Calculated properties

DFT-LDA gives an ultrathin sheet of Hf1 Se2 a CBM depth below vacuum of 5.25 eV.

DFT (PBEsol) gives an ultrathin sheet of Hf1 S5 Se1 Sn2 (isotropic in-plane strain of +0.75%) (remark: doubtful) a CBM depth below vacuum of 5.66 eV.